Computed values

| Compound | Space group | Case | Functional | Wire-grid extinction ratio at 248 nm [dB] | Wire-grid transmittance at 248 nm [%] |
|---|---|---|---|---|---|
| Gd2O2Te | I4/mmm | gap: own, wavelength: 248, period: 100, width: 30, height: 150 | Meep, on r2SCAN | 47.3 | 41 |
| Ti3Bi | Cmcm | gap: HSE06, wavelength: 248, period: 100, width: 30, height: 150 | Meep, on r2SCAN | 33.1 | 47 |